First-principles data

tetragonal Ag14Te (P4/nmm, no. 129) | r2SCAN+rVV10 | ρ: 9.93 g/cm^3 | signed distance to the hull of all other phases (positive above): 26 meV per atom | atomisation energy per atom: 3.11 eV atom⁻¹ | DOS at EF: 0.30 per eV per atom
monoclinic LiCuCdSiSe4 (Pc, no. 7) | r2SCAN+rVV10 | heat of formation: -0.70 eV atom⁻¹
Tl23Hg(P2O7)6 (P3) | r²SCAN | theoretical bandgap energy: 0.86 eV
trigonal Ba4Ca8H21F3 (P321, no. 150) | HSE | theoretical minimum direct band gap: 4.18 eV | bandgap calculated with spin–orbit coupling (SOC): 4.16 eV
rhombohedral La5Th3Ge6 (R3, no. 146) | r²SCAN | ρ: 7.65 g/cm^3 | signed distance to the hull of all other phases (positive above): 35 meV per atom | atomisation energy per atom: 5.21 eV atom⁻¹ | DOS at EF: 0.90 per eV per atom
CsPt5Ga8 (P-3m1) | r²SCAN | net magnetic moment μ: 0.00 Bohr magnetons per atom
tetragonal Ta7C6 (110) (I4/mmm, no. 139) | r²SCAN | surface energy: 1.74 J m⁻²
orthorhombic Sr2Ca3CdO6 (Fddd, no. 70), H_i defect | the study of a defect in HSE06 (with r2SCAN's lattice and size correction) | HSE06 donor ionisation energy of interstitial hydrogen (level below EC): 0.82 eV | HSE06 defect acceptor level above the VBM: 3.55 eV | HSE06 trap depth of the deepest defect level, relative to the nearest band edge: 0.82 eV | HSE06 defect formation energy of interstitial hydrogen in the +1 charge state (Fermi level at the VBM, H2 gas reservoir): -1.46 eV
cubic Cu2MoO4 (Pn-3m, no. 224) | HSE | theoretical minimum direct band gap: 4.04 eV | bandgap calculated with spin–orbit coupling (SOC): 3.95 eV | ρ: 1.73 g/cm^3 | signed distance to the hull of all other phases (positive above): 37 meV per atom
monoclinic CaBiGe(OH)Se3 (C2/m, no. 12) | the single-layer tool (HSE06, on r2SCAN+rVV10's structure) | isolated monolayer bandgap (HSE06): 0.83 eV
ScMo(PO4)3 (R-3) | r²SCAN | atomic volume: 14.1 A^3/atom
Bi7Cu8P16TeSe48 (C2) | r2SCAN+D4 (remark: the magnetic order is undecided) | maximum local moment m_max: 0.27 μB | magnetization: 0.01 T
LiSbS2 (R-3) | HSE | theoretical minimum direct band gap: 2.32 eV | bandgap calculated with spin–orbit coupling (SOC): 1.87 eV | ρ: 3.61 g/cm^3 | signed distance to the hull of all other phases (positive above): 17 meV per atom
SrCa12Bi4Se2Br10 (I4/mmm), Na on Ca's site | the study of a defect (r2SCAN, against HSE06's band edges, with one trapped carrier's self-interaction removed) | ΔEf of the defect at midgap under optimal growth conditions for its formation: 0.12 eV
MgZn3O4 (R3m) | r2SCAN+rVV10 | signed distance to the hull of all other phases (positive above): 38 meV per atom
cubic SrPdSi (100) (P213, no. 198) | r²SCAN | work function Φ: 3.23 eV
trigonal Ti5Ta2Si2N10 (P-3m1, no. 164), rich: Si | r²SCAN | γ (most stable face and termination, Si-rich limit): 0.06 J m⁻² | work function of the most stable termination of the lowest-energy surface in the Si-rich limit: 5.22 eV
cubic Hf3Re2N (P4132, no. 213) | r²SCAN | bulk elastic modulus: 228 GPa
Mo6Zn3GaN2 (R32) | r²SCAN | ρ: 9.26 g/cm^3 | signed distance to the hull of all other phases (positive above): 69 meV per atom | atomisation energy per atom: 4.42 eV atom⁻¹ | DOS at EF: 0.60 per eV per atom
Be3AlAsTe3 (P3m1) | r2SCAN+rVV10 | heat of formation: -0.47 eV atom⁻¹
Sr2ZnWO6 (P21/c) | r2SCAN+rVV10 | net magnetic moment μ: 0.00 Bohr magnetons per atom
monoclinic RbMg6(BF4)F12 (C2/m, no. 12) | r²SCAN | ρ: 2.82 g/cm^3 | signed distance to the hull of all other phases (positive above): 38 meV per atom | atomisation energy per atom: 4.95 eV atom⁻¹
NaAlGeO4 (I-4) | r²SCAN | ρ: 3.16 g/cm^3 | signed distance to the hull of all other phases (positive above): 23 meV per atom | atomisation energy per atom: 5.24 eV atom⁻¹
tetragonal WIr8Pb (I4/mmm, no. 139) | r²SCAN | net magnetic moment μ: 0.00 Bohr magnetons per atom
rhombohedral LaY(BO3)2 (10-14) (R-3, no. 148) | r²SCAN | surface energy: 0.80 J m⁻²
orthorhombic Ba3Sn2(BO3)3Br (C2221, no. 20) | G0W0 from r2SCAN | theoretical fundamental band gap from G₀W₀: 4.66 eV
hexagonal ditantalum nitride (11-21) (P-31m, no. 162) | r²SCAN | surface energy: 2.44 J m⁻²
rhombohedral Mg2InTaO6 (R3, no. 146) | r²SCAN | ρ: 6.53 g/cm^3 | signed distance to the hull of all other phases (positive above): 21 meV per atom | atomisation energy per atom: 5.85 eV atom⁻¹
monoclinic Ta3Co2Au3 (P2/m, no. 10) | r²SCAN | heat of formation: -0.04 eV atom⁻¹
Rb2LiAlAs2 (Ibam) | r2SCAN+rVV10 | heat of formation: -0.78 eV atom⁻¹
Ba2Sc2(B2O5)(BO3)2 (P-1) | PBE0 | theoretical minimum direct band gap: 7.07 eV | ρ: 4.10 g/cm^3 | signed distance to the hull of all other phases (positive above): 5 meV per atom
rhombohedral CsScS2 (10-14) (R-3m, no. 166) | r2SCAN+rVV10 | ionisation energy: 4.33 eV